{"compound": "Ta2HgO6", "space_group": "Imm2, no. 44", "method": "hybrid DFT (HSE06)", "mass per unit volume [g/cm³]": 9.336, "average distance from each atom to its closest neighbor [Å]": 1.981, "unit-cell parameter a [Å]": 5.617, "cell length b [Å]": 7.719, "unit-cell parameter c [Å]": 5.402, "average Hg-site bond length (5 nearest neighbors) [Å]": 2.358}